First-principles data

a-Al2O3 (7.2 OH/nm²), full inhibitor layer of 1,3-dimethylimidazol-2-ylidene (bound by IMe → IMe*), 1.11 nm² cell, 0.9 molecules per nm²
functional: r2SCAN+rVV10
remark: one more molecule would fit; one patch of a glass that a learned potential made; the slab has a lower form
average C-Al bond length to the surface: 2.08 Å
average Bader charge on each molecule's largest adsorbed fragment: 0.04 e
Δμ_z of the cell relative to the uninhibited surface, with z along the outward normal and positive meaning positive end outward: 0.84 e Å